Calculated properties

PBEsol on HSE06 geometries run on diamond cubic Si in Fd-3m, N on Si's site next to Sn on Si's site, charge 0, spin 1/2, about C3v symmetry, nucleus: Si with 3 Si at 2.33 to 2.34 Å and 1 Sn at 2.54 Å, 2.54 Å from the atom with the most spin, mean of 3 alike finished: spin density integrated over the atom's Voronoi cell = 0.037 electrons